{"formula": "beta-gallium(III) oxide", "case": "complex formed by a Zn-on-Ga substitution and a H interstitial defect, charge +1, spin 1/2, on the Ga site with 4 O at a mean 1.84 Å, about C1 symmetry, nucleus: Ga with 4 O at 1.82 to 1.87 Å, 3.25 Å from the atom with the most spin", "xc": "PBEsol on HSE06 geometries", "⁶⁹Ga nuclear quadrupole coupling eQV_zz/h [MHz]": 19.4, "integrated spin magnetization in the atom's Voronoi volume [electrons]": -0.001}
{"formula": "hexagonal gallium nitride", "case": "complex formed by a Fe-on-Ga substitution and a Sc-on-Ga substitution, charge +1, spin 2, about C1 symmetry, nucleus: Ga with 4 N at 1.93 to 2.01 Å, 3.15 Å from the atom with the most spin", "xc": "hybrid DFT (HSE06)", "⁶⁹Ga nuclear quadrupole coupling eQV_zz/h [MHz]": 23.4, "quadrupolar asymmetry parameter ηQ": 0.17, "integrated spin magnetization in the atom's Voronoi volume [electrons]": 0.006, "Ns↑ − Ns↓ in the atom's PAW sphere [electrons]": 0.005, "l = 1 component of the spin population in the atom's PAW sphere [electrons]": 0.003, "d contribution to the site's PAW-sphere spin magnetisation [electrons]": -0.004}